DFT results

formula, space group, case, functional, density of states within about 0.4 eV of the Fermi level [states/eV per atom], spin polarisation near the Fermi level [%], net spin moment of the cell [μB], largest spin moment on one atom [μB]
Fe5Co3B4, Cm, "Ni substituting for Fe (site 4 of 5), 1 in 15", HSE06, 0.276, -13.93, 51.16, 3.060